Calculated properties

Compound & Space group & System & Theory & Remark & Surface energy [J/m^2] \\
\hline
monoclinic Ta6Mo (31-1) & C2/m & - & r2SCAN meta-GGA & - & 2.65 \\
TiNb3O6 & R-3 & (3-1-21) surface & r2SCAN+U+rVV10 & - & 1.36 \\
trigonal CsHgBr3 (10-10) & P3121 & - & r2SCAN+rVV10 & - & 0.16 \\
LaSiTe3 & P21/c & (110) surface & r2SCAN meta-GGA & - & 0.39 \\
orthorhombic TaI2Br2 (013) & Immm & - & r2SCAN+rVV10 & - & 0.16 \\
monoclinic AgCuGa2Te2Se2 (120) & C2 & - & r2SCAN+rVV10 & - & 0.49 \\
tetragonal ZnIn2SnN4 (111) & I-42m & - & r2SCAN meta-GGA & may be polar & 1.85 \\
Ba3Co(CN)3 & P63/m & (12-30) surface, no spin & r2SCAN meta-GGA & - & 0.56 \\
Sc2ZrN2 & Immm & (011) surface & r2SCAN meta-GGA & - & 1.65 \\
Nb3W2Mo4 & P-3m1 & (12-33) surface & r2SCAN meta-GGA & - & 3.18 \\
orthorhombic Ba3ThTe7 (001) & Imm2 & - & r2SCAN+rVV10 & may be polar & 0.49 \\
rhombohedral Pd3Ge4 (10-17) & R-3m & - & r2SCAN+rVV10 & - & 1.07 \\